cubic GaP, tin-on-phosphorus substitution, charge 0, spin 1/2, about C1 symmetry, nucleus: P with 4 Ga at 2.36 to 2.38 Å, 3.82 Å from the atom with the most spin | HSE06 (remark: the isotropic part lacks core polarization) | isotropic ³¹P hyperfine coupling a: 48.4 MHz | axial ³¹P hyperfine coupling b (A∥ = a + 2b): 20.3 MHz